PBEsol+DMFT run on strontium iron tin oxide (Sr3Fe2SnO9) [P-3, no. 147] finished: largest long-lived d-shell local moment in the paramagnetic state = 3.806 μ_B, maximum equal-time d-shell moment = 3.960 μ_B
DFT (PBEsol) run on (010) HfSiC2 surface [Pmc21, no. 26], 18.6 Å thin film finished: ionization potential (IP) = 3.68 eV
DFT (PBEsol) run on scandium titanium nitride (ScTi2N2) [Immm, no. 71], (010) surface, 4.1 Å thin film finished: specific surface energy = 1.96 J/m^2
DFT (PBEsol) run on UIrAl [P-62m], (10-10) surface, 5.9 Å film finished: E_vac − E_F = 3.08 eV
r2SCAN meta-GGA run on Pd4AuSn intermetallic [C2/m, no. 12], (110) surface, 10.7 Å thin film finished: E_vac − E_F = 4.67 eV
PET-OMat-S (machine-learned potential) run on scandium nickel aluminum germanide (Sc2NiAl4Ge2) [I4/mmm, no. 139], (101) surface, 7.8 Å thin film finished: specific surface energy = 1.18 J/m^2
vdW-DF2 run on cadmium beryllium mercury telluride (CdBe2HgTe4) [I-42m, no. 121] finished: CBM effective mass = 0.07 mₑ
optB88-vdW run on AgAl3 intermetallic [Pmmn, no. 59], (010) surface, 8.0 Å thin film (remark: doubtful) finished: electronic density of states near the Fermi level (within about 0.2 eV) = 0.340 states/eV per atom